First-principles data

hydroxylated α-cristobalite SiO$_2$(101) (single silanols, 4.9 OH/nm²), Cl atom (in Cl4HMoO; bonded to Mo; one of 4 alike) of the adsorbed product of the step O-H* + MoOCl4 → O-MoCl4(OH)*, surface coverage 0.61 nm⁻²; HSE06 ΔSCF on r2SCAN+rVV10 geometries (remark: not checked against measurements; the product may have lower forms); Cl 2p3/2 binding energy shift relative to Cl bonded to Mo in gas-phase MoOCl$_4$ -1.21 eV
bare ($\bar{1}$11) surface of monoclinic HfO$_2$, Cl atom (bonded to 2 Hf of the surface) of reacted Cl2 (split into Cl (on O) and Cl (on Hf)), surface coverage 0.76 nm⁻²; r2SCAN ΔSCF on r2SCAN+rVV10 geometries (remark: not checked against measurements; other products may be lower); Cl 2p3/2 BE shift (reference: Cl attached to Cl in Cl$_2$ vapor) -4.47 eV; Cl 2p3/2 initial-state shift vs Cl bound to Cl in gaseous Cl$_2$ -2.38 eV; final-state effect on the chlorine 2p3/2 core-level shift from chlorine bonded to another Cl atom in an isolated Cl$_2$ molecule -2.09 eV
Ru(0001), with a quarter layer of O in hcp hollows (2×2), Cl atom (bonded to Zr, and to 2 Ru of the surface) of intact adsorbed ZrCl4, coverage 0.99 per nm²; PBEsol ΔSCF on r2SCAN+rVV10 geometries (remark: not checked against measurements); Cl 2p3/2 BE shift (after adding the work function of the surface without adsorbates, reference: Cl attached to Zr in ZrCl$_4$ vapor) -1.84 eV
Mo(110) slab with a p(2×1) array of O adatoms in threefold-coordinated hollows (½ monolayer), Cl atom (bonded to Mo; Cl-Mo 2.23 Å; one of 2 alike) of intact adsorbed MoCl5, surface coverage 0.89 nm⁻²; PBEsol ΔSCF on r2SCAN+rVV10 geometries (remark: not checked against measurements; partly dissociated, with a bond stretched by over 18%; at best metastable, as a reacted form is lower); Cl 2p3/2 BE shift (after adding the work function of the surface without adsorbates, reference: Cl attached to H in HCl vapor) -3.84 eV